Simulation summary

Q: What does SevenNet-0 (machine-learned potential) give for strontium pyrotantalate (No. 12)?
A: The shear modulus (Hill average) is 24.36 GPa, the Young's modulus (Hill average) is 66.32 GPa, the Poisson's ratio (Hill average) is 0.361, the longitudinal speed of sound in a polycrystal is 4.577 km/s, the transverse speed of sound in a polycrystal is 2.133 km/s and the elastic Debye temperature is 271.4 K.

Task: estimate the SevenNet-l3i5 (machine-learned potential) result for Ti2FeRuCo2Al2 (No. 115).
Answer: shear modulus (Hill average) 65.22 GPa, Young's modulus (Hill average) 177.3 GPa, elastic constant C11 302.7 GPa, elastic constant C12 152.4 GPa, elastic constant C13 172.7 GPa and elastic constant C33 289.5 GPa

Task: estimate the MACE-MPA-0 (machine-learned potential) result for HfV4CN4 (R3m).
Answer: shear modulus (Hill average) 108.8 GPa, Young's modulus (Hill average) 285.2 GPa, elastic constant C11 371.4 GPa, elastic constant C12 160.3 GPa, elastic constant C13 192.2 GPa and elastic constant C33 446.6 GPa

Q: What does r2SCAN give for magnesium telluride (No. 87)?
A: The shear modulus (Hill average) is 8.89 GPa, the Young's modulus (Hill average) is 24.56 GPa, the elastic constant C11 is 51.87 GPa, the elastic constant C12 is 26.73 GPa and the elastic constant C13 is 16.14 GPa.

Q: What does PET-OMAD-S (machine-learned potential) give for the Ta-Hg-Au compound Ta6HgAu (No. 123)?
A: The shear modulus (Hill average) is 60.42 GPa, the Young's modulus (Hill average) is 163.6 GPa, the elastic constant C11 is 232.6 GPa, the elastic constant C12 is 187.9 GPa, the elastic constant C13 is 149.9 GPa and the elastic constant C33 is 241.6 GPa.

Task: estimate the PET-OMat-S (machine-learned potential) result for the Nb-Ni-Pt-Al compound NbNi2Pt3Al2 (No. 156).
Answer: shear modulus (Hill average) 47.38 GPa, Young's modulus (Hill average) 131.0 GPa, elastic constant C11 251.6 GPa, elastic constant C12 189.5 GPa, elastic constant C13 124.8 GPa and elastic constant C33 288.1 GPa

Task: estimate the MACE-MPA-0 (machine-learned potential) result for the chromium tantalum niobium boride CrTa4NbB6 (No. 10).
Answer: shear modulus (Hill average) 180.4 GPa, Young's modulus (Hill average) 449.7 GPa, Poisson's ratio (Hill average) 0.247, longitudinal speed of sound in a polycrystal 6.950 km/s, transverse speed of sound in a polycrystal 4.030 km/s and elastic Debye temperature 587.7 K

Task: estimate the PET-OMAD-S (machine-learned potential) result for Na2MgZrSeS3 (No. 1).
Answer: shear modulus (Hill average) 29.54 GPa, Young's modulus (Hill average) 73.70 GPa, highest zone-centre vibration of the computed cell 318.8 cm⁻¹, energy relative to the Pm order -4.928 meV/atom, Poisson's ratio (Hill average) 0.247 and longitudinal speed of sound in a polycrystal 5.081 km/s

Task: estimate the MACE-MPA-0 (machine-learned potential) result for the barium lithium oxide BaLi2O2 (No. 141).
Answer: shear modulus (Hill average) 26.23 GPa, Young's modulus (Hill average) 68.03 GPa, elastic constant C11 89.59 GPa, elastic constant C12 17.62 GPa, elastic constant C13 46.69 GPa and elastic constant C33 125.9 GPa

Task: estimate the PET-MAD-S 1.6 (machine-learned potential) result for the barium strontium palladium oxide BaSr2PdO5 (No. 71).
Answer: shear modulus (Hill average) 51.64 GPa, Young's modulus (Hill average) 133.1 GPa, Poisson's ratio (Hill average) 0.289, longitudinal speed of sound in a polycrystal 5.381 km/s, transverse speed of sound in a polycrystal 2.932 km/s and elastic Debye temperature 392.0 K

Q: What does PET-OMAD-S (machine-learned potential) give for ScSbTe (P4/nmm)?
A: The shear modulus (Hill average) is 31.54 GPa, the Young's modulus (Hill average) is 81.55 GPa, the elastic constant C11 is 102.5 GPa, the elastic constant C12 is 64.43 GPa, the elastic constant C13 is 41.77 GPa and the elastic constant C33 is 94.23 GPa.

Q: What does EAM (force field) give for the Fe-Al compound Fe4Al3 (No. 139) (remark: doubtful: it relaxed to a cell whose proportions differ from the given one's by over 8%)?
A: The shear modulus (Hill average) is 41.69 GPa, the Young's modulus (Hill average) is 109.9 GPa, the elastic constant C11 is 182.1 GPa, the elastic constant C12 is 103.4 GPa, the elastic constant C13 is 91.19 GPa and the elastic constant C33 is 88.07 GPa.

Q: What does Stillinger-Weber (force field) give for Hg4SSe2Te (No. 115)?
A: The shear modulus (Hill average) is 17.46 GPa, the Young's modulus (Hill average) is 47.03 GPa, the elastic constant C11 is 73.08 GPa, the elastic constant C12 is 35.25 GPa, the elastic constant C13 is 43.57 GPa and the elastic constant C33 is 70.61 GPa.

Q: What does r2SCAN give for the Ir-In compound Ir7In (No. 225)?
A: The shear modulus (Hill average) is 176.0 GPa, the Young's modulus (Hill average) is 447.7 GPa, the elastic constant C11 is 504.7 GPa, the elastic constant C12 is 238.0 GPa, the elastic constant C44 is 212.0 GPa and the Poisson's ratio (Hill average) is 0.272.

Q: What does MACE-MPA-0 (machine-learned potential) give for the Co-Fe compound Co5Fe3 (No. 65)?
A: The shear modulus (Hill average) is 90.52 GPa, the Young's modulus (Hill average) is 236.5 GPa, the Poisson's ratio (Hill average) is 0.306, the longitudinal speed of sound in a polycrystal is 6.247 km/s, the transverse speed of sound in a polycrystal is 3.300 km/s and the elastic Debye temperature is 486.0 K.

Q: What does PET-OMat-S+D3(BJ) (machine-learned potential) give for Cd3Hg3S2Te4 (Pm)?
A: The shear modulus (Hill average) is 12.63 GPa, the Young's modulus (Hill average) is 34.51 GPa, the Poisson's ratio (Hill average) is 0.366, the longitudinal speed of sound in a polycrystal is 3.008 km/s, the transverse speed of sound in a polycrystal is 1.383 km/s and the elastic Debye temperature is 146.6 K.

Q: What does EAM (force field) give for the Ti-Pt-Au compound TiPt3Au2 (No. 65)?
A: The shear modulus (Hill average) is 33.66 GPa, the Young's modulus (Hill average) is 95.42 GPa, the Poisson's ratio (Hill average) is 0.417, the longitudinal speed of sound in a polycrystal is 3.672 km/s, the transverse speed of sound in a polycrystal is 1.382 km/s and the elastic Debye temperature is 184.8 K.

Q: What does PET-OMat-S+D3(BJ) (machine-learned potential) give for LaHI2 (P63/mmc)?
A: The shear modulus (Hill average) is 16.83 GPa, the Young's modulus (Hill average) is 41.55 GPa, the elastic constant C11 is 73.68 GPa, the elastic constant C12 is 20.90 GPa, the elastic constant C13 is 7.49 GPa and the elastic constant C33 is 35.43 GPa.

Task: estimate the PET-MAD-S 1.6 (machine-learned potential) result for Cu3ClI2 (Imm2).
Answer: shear modulus (Hill average) 13.40 GPa, Young's modulus (Hill average) 36.85 GPa, Poisson's ratio (Hill average) 0.375, longitudinal speed of sound in a polycrystal 3.511 km/s, transverse speed of sound in a polycrystal 1.569 km/s and elastic Debye temperature 181.7 K

Task: estimate the PET-OMat-S (machine-learned potential) result for La2MoO6 (Ccce).
Answer: shear modulus (Hill average) 42.53 GPa, Young's modulus (Hill average) 110.9 GPa, Poisson's ratio (Hill average) 0.303, longitudinal speed of sound in a polycrystal 5.150 km/s, transverse speed of sound in a polycrystal 2.737 km/s and elastic Debye temperature 367.1 K

Task: estimate the MACE-MPA-0 (machine-learned potential) result for Na2VS2F (C2/m).
Answer: shear modulus (Hill average) 30.48 GPa, Young's modulus (Hill average) 74.80 GPa, Poisson's ratio (Hill average) 0.227, longitudinal speed of sound in a polycrystal 5.391 km/s, transverse speed of sound in a polycrystal 3.204 km/s and elastic Debye temperature 412.6 K

Task: estimate the PBEsol result for SrNbNO2 (P4mm).
Answer: shear modulus (Hill average) 61.74 GPa, Young's modulus (Hill average) 156.1 GPa, energy relative to the Ima2 structure 34.31 meV/atom, Poisson's ratio (Hill average) 0.264 and longitudinal speed of sound in a polycrystal 5.892 km/s

Task: estimate the PET-OMat-S (machine-learned potential) result for the calcium thallium arsenide CaTl2As2 (No. 194).
Answer: shear modulus (Hill average) 19.24 GPa, Young's modulus (Hill average) 48.84 GPa, elastic constant C11 65.59 GPa, elastic constant C12 18.34 GPa, elastic constant C13 22.45 GPa and elastic constant C33 59.94 GPa

Q: What does PET-OMat-S (machine-learned potential) give for A-type yttrium sesquioxide?
A: The shear modulus (Hill average) is 40.56 GPa, the Young's modulus (Hill average) is 111.0 GPa, the elastic constant C11 is 242.5 GPa, the elastic constant C12 is 139.2 GPa, the elastic constant C13 is 97.99 GPa and the elastic constant C33 is 163.4 GPa.
Experiment gives Y2O3 (Ia-3) a shear modulus of 69.6 GPa (ceramic, 298 K, extrapolated to zero porosity) and a Young's modulus of 169 GPa.

Q: What does MACE-MPA-0 (machine-learned potential) give for the Pt-Li compound PtLi7 (No. 225)?
A: The shear modulus (Hill average) is 8.70 GPa, the Young's modulus (Hill average) is 23.56 GPa, the elastic constant C11 is 30.09 GPa, the elastic constant C12 is 25.40 GPa, the elastic constant C44 is 19.19 GPa and the Poisson's ratio (Hill average) is 0.354.

Q: What does r2SCAN give for LaNbO4 (I41/amd)?
A: The shear modulus (Hill average) is 36.26 GPa, the Young's modulus (Hill average) is 98.55 GPa, the elastic constant C11 is 202.0 GPa, the elastic constant C12 is 49.25 GPa and the elastic constant C13 is 76.40 GPa.

Q: What does PET-OMat-S (machine-learned potential) give for platinum (No. 225)?
A: The shear modulus (Hill average) is 46.08 GPa, the Young's modulus (Hill average) is 130.2 GPa, the elastic constant C11 is 277.2 GPa, the elastic constant C12 is 237.2 GPa, the elastic constant C44 is 79.71 GPa and the Poisson's ratio (Hill average) is 0.413.
When it is measured, the shear modulus is 61 GPa (fcc, commercial purity), the Young's modulus is 170 GPa (fcc), the C11 is 346 GPa (single crystal), the C12 is 250.7 GPa (cubic, single crystal), the C44 is 76 GPa (fcc) and the Poisson's ratio is 0.377 (293 K).

Q: What does PBEsol give for Be2Ge2P3Sb (C2)?
A: The shear modulus (Hill average) is 56.35 GPa, the Young's modulus (Hill average) is 136.7 GPa, the Poisson's ratio (Hill average) is 0.213, the longitudinal speed of sound in a polycrystal is 6.114 km/s and the transverse speed of sound in a polycrystal is 3.691 km/s.

Q: What does PET-OMat-S (machine-learned potential) give for Zn2SnSiP4 (No. 82)?
A: The shear modulus (Hill average) is 46.70 GPa, the Young's modulus (Hill average) is 115.4 GPa, the elastic constant C11 is 114.2 GPa, the elastic constant C12 is 50.22 GPa, the elastic constant C13 is 52.30 GPa and the elastic constant C33 is 115.8 GPa.

Task: estimate the r²SCAN+D3(BJ) result for neon (No. 225) (at 4 GPa).
Answer: shear modulus (Hill average) 10.16 GPa, Young's modulus (Hill average) 27.02 GPa, elastic constant C11 33.64 GPa, elastic constant C12 22.88 GPa and elastic constant C44 15.52 GPa

Q: What does MACE-MPA-0 (machine-learned potential) give for CoNi3Ag4 (R3m)?
A: The shear modulus (Hill average) is 45.53 GPa, the Young's modulus (Hill average) is 121.6 GPa, the elastic constant C11 is 215.8 GPa, the elastic constant C12 is 105.8 GPa, the elastic constant C13 is 69.57 GPa and the elastic constant C33 is 195.2 GPa.

Task: estimate the PBEsol result for the radium nickel chloride RaNiCl6 (No. 166) (using the RaPdCl6 cell parameters).
Answer: shear modulus (Hill average) 4.21 GPa, Young's modulus (Hill average) 11.61 GPa, elastic constant C11 17.76 GPa, elastic constant C12 10.33 GPa, elastic constant C13 11.72 GPa and elastic constant C33 59.51 GPa